DFT results

PBEsol ΔSCF on r2SCAN+rVV10 geometries run on clean AlN(10-10) slab, surface Al atom (bonded to 3 N, and to Cl of the adsorbate; 0.1 Å below the adsorbate-free surface's top heavy atom; one of 2 alike) beside intact adsorbed Si2Cl6, θ = 1.08 nm⁻² (remark: its lab check passed, but had no case like this; at best metastable, as a reacted form is lower) finished: binding energy offset of the aluminum 2p3/2 photoemission peak from the substrate's own peak = 0.65 eV
DD-PBE0 on HSE06 geometries run on cubic gallium(III) arsenide, V_Ga-Se_As complex, charge 0, spin 1, about Cs symmetry, nucleus: As with 3 Ga at 2.44 to 2.47 Å, 3.63 Å from the atom with the most spin (remark: the ground state is unsure) finished: arsenic-75 quadrupolar coupling constant C_Q = 34.8 MHz, atomic spin population (Voronoi partitioning) = 0.201 electrons
RPBE on rescaled r2SCAN geometries run on single C atom inserted into amorphous Ta4N, avg. over cells, w/o ZPE (remark: not checked against measurements; a cell of the glass isn't fully settled; the settled glass's own saddles weren't calculated, which makes the barrier unsure; for H in metallic glasses such barriers are mostly above the measured ones; a learned potential made the glass) finished: activation energy for carbon permeation per atom, relative to diamond = 0.79 eV
PBEsol on r2SCAN geometries run on hexagonal tantalum mononitride (P-62m), vacancy-mediated migration of Zn, occupying the Ta lattice site, associated with a missing Ta atom (remark: the same calculation in r2SCAN missed its lab check; may not be converged with the cell's size) finished: activation energy of diffusion at a fixed vacancy concentration = 4.33 eV
DFT (r2SCAN) run on amorphous In-Zn-O with In:Zn = 5:1, O atom (bonded to 3 In; to 3 In and 1 Zn without the defect; 1.59 Å from the defect) at interstitial H (charge +1; as a hydroxyl; nearest metals In at 2.6 Å, In at 2.6 Å, In at 2.6 Å, In at 2.8 Å and Zn at 2.8 Å) (remark: not checked against measurements; a learned potential made the glass; includes a lasting rearrangement of the glass; without the cell's charged background, about 0.2 eV higher per unit of positive charge; with the core hole its sign may differ) finished: ΔE_B(O 1s, initial state) with respect to the pristine-film O average = -0.30 eV, initial-state chemical shift of the O 1s XPS binding energy from the same atom's defect-free value = -0.34 eV
hybrid DFT (HSE06) run on wurtzite BeO (P63mc), Li on Be's site, net spin 1 μB at charge 0 and 0 μB at charge -1 (remark: from an extrapolated curve; such barriers missed their lab check, and real ones can be far lower) finished: E_b,p (classical, CC diagram, q = -1 before capture) = 0.00 eV, activation barrier for capture of a hole at charge -1, Marcus model = 0.02 eV
LAK with a full core hole on r2SCAN geometries run on amorphous In-Ga-O with In:Ga = 1:2, O atom (neighbours Ga at 1.86 Å (which has 4 O), Ga at 1.87 Å (3 O), In at 2.27 Å (6 O); 2.2 Å from the defect) at an O vacancy (charge 0; the missing O was bonded to 1 In and 2 Ga; nearest metals Ga at 1.2 Å, In at 2.2 Å, Ga at 2.6 Å, Ga at 2.8 Å and Ga at 3.5 Å) (remark: such values missed their lab check; a learned potential made the glass) finished: O K-edge XANES onset shift (same atom, with defect minus without) = -0.13 eV, O K-edge XAS centroid shift vs. the same atom in the defect-free structure = -0.53 eV
DFT (PBEsol) run on polar orthorhombic (Pca21) Hf0.5Zr0.5O2 with Ce on 12.5% of the cation sites, (001) film at -2% biaxial strain, one quasi-random Hf14Zr14Ce4O64 cell, uniform polarization reversal with the polar and spacer layers swapping roles (remark: the same calculation in r2SCAN+rVV10 missed its lab check; real films switch at far lower fields) finished: ideal coercive field from the steepest point of the switching energy profile, forward = 9.5 MV/cm, intrinsic E_c from the steepest slope of the path (backward) = 7.8 MV/cm
r2SCAN+rVV10 run on RbNbO3 in the hexagonal 4H structure, sp. gr. C2221, zero external stress (remark: not checked against measurements; the 4H hexagonal cell's phonons weren't tested) finished: average Rb bond length = 3.009 angstrom, effective CN of Rb atoms = 11.7, average Nb bond length = 1.953 angstrom, effective CN of Nb atoms = 4.9
harmonic transition-state theory on optB88-vdW//rev-vdW-DF2 run on O transfer to the surface (MoO2Br2* → MoOBr2* + O*) on the Si-terminated (112) slab of tetragonal MoSi2 with a preadsorbed Mo layer of 19.4 atoms nm⁻², supercell area of 1.24 nm² (remark: the same calculation in rev-vdW-DF2 missed its lab check on clean surfaces' barriers; the surface itself rearranges; an adsorbed state may be short-lived; it may split as it lands; the barrier may be far too high, as the path may not begin at the reactant's lowest pose; may be too fast, as any rise to the separated fragments isn't counted) finished: base-10 logarithm of the forward reaction rate constant in s⁻¹ at 200 °C = 2.0, base-10 logarithm of the forward reaction rate constant in s⁻¹ at 300 °C = 3.9, base-10 logarithm of the forward reaction rate constant in s⁻¹ at 400 °C = 5.3
DD-r2SCAN run on zincblende gallium(III) phosphide, P_i center, total spin moment of 1 μB in the 0 charge state and 0 μB in the -1 charge state (remark: such values missed their lab check) finished: full width at half maximum of the emission band at 0 K for hole capture at charge -1 = 0.12 eV
rev-vdW-DF2 run on unmodified copper (110), ordered monolayer of the thiol C12H26S (R-SH → RS* + ½ H2, R = dodecyl), packing density 5.58 molecules/nm², 1 per supercell (remark: not checked against measurements) finished: substrate work function before coating = 4.72 eV